DFT results

NaAgCdSeS (space group P3m1) (+3% uniaxial strain along [1-100]) was studied in r2SCAN, where its energy difference ΔE with respect to the unstrained lattice equals 3.006 meV/atom and its uniaxial tensile stress (negative in compression) equals 1.474 GPa.